With r2SCAN+U and HSE06, we obtain for Ba3Co3(TeO6)(PO4)2 (P321) an elastic constant C$_{11}$ of 109 GPa, an elastic constant C$_{12}$ of 56.3 GPa, an elastic constant C$_{13}$ of 74.8 GPa, an elastic constant C$_{33}$ of 166 GPa, an elastic constant C$_{44}$ of 39.9 GPa and an elastic constant C$_{14}$ of 6.2 GPa.
With r2SCAN+rVV10 and r2SCAN, we obtain for SiTe (C2) an elastic constant C$_{44}$ of 2.8 GPa, an elastic constant C$_{55}$ of 14.1 GPa, an elastic constant C$_{66}$ of 4.3 GPa, an elastic constant C$_{15}$ of -3.2 GPa, an elastic constant C$_{25}$ of 1.1 GPa and an elastic constant C$_{35}$ of 1.0 GPa.
Calculations on Bi$_{2}$CrO$_{6}$ (Aea2) with r²SCAN yield an elastic constant C$_{11}$ of 55.0 GPa, an elastic constant C$_{12}$ of 15.3 GPa, an elastic constant C$_{13}$ of -22.2 GPa, an elastic constant C$_{22}$ of 123 GPa, an elastic constant C$_{23}$ of 23.2 GPa and an elastic constant C$_{33}$ of 88.8 GPa.
Calculations on YSc(AsO$_{4}$)$_{2}$ (I$\bar{4}$m2) with r²SCAN yield an elastic constant C$_{11}$ of 255 GPa, an elastic constant C$_{12}$ of 49.2 GPa, an elastic constant C$_{13}$ of 103 GPa, an elastic constant C$_{33}$ of 344 GPa, an elastic constant C$_{44}$ of 73.5 GPa and an elastic constant C$_{66}$ of 26.3 GPa.